We ran DFT (PBEsol) on NiSbTe (P2_13, No. 198) and found that its isotropic Poisson ratio (VRH) is 0.271, its vL (polycrystal) is 4.465 km/s, its transverse wave speed cT in a polycrystalline solid is 2.503 km/s and its ΘD (elastic) is 303.1 K.
We ran r2SCAN meta-GGA on YbNi2P2 (Fmmm, No. 69) (remark: doubtful) and found that its isotropic Poisson ratio (VRH) is 0.256.